Calculated properties

r2SCAN gives an O atom (bonded to 1 In, 1 Ga and 1 Zn; 2.44 Å from the defect) at interstitial H (charge -1; as a hydroxyl; nearest metals In at 2.5 Å, In at 2.7 Å, Zn at 2.7 Å, In at 2.7 Å and In at 2.9 Å) in low-density non-crystalline InGaZnO4 (mass density 5.53 g/cm³) (remark: not checked against measurements; a learned potential made the glass; metals trap two of the electrons, and in HSE06 such forms are almost never as stable as charge +1; includes a lasting rearrangement of the glass; without the cell's charged background, about 0.2 eV higher per unit of positive charge; with the core hole its sign may differ) an initial-state O 1s core-level binding energy shift relative to the O average in the defect-free film of -0.26 eV and a defect-induced initial-state shift in the O 1s binding energy of the same atom of -0.08 eV.